Computed values

formula & symmetry & theory & remark & surface formation energy [J m-2] \\
\hline
Sr₃ZnAs₂O₉(112̄1) slab & P3̄m1, trigonal & r2SCAN & perhaps lowered by a distortion & 0.64 \\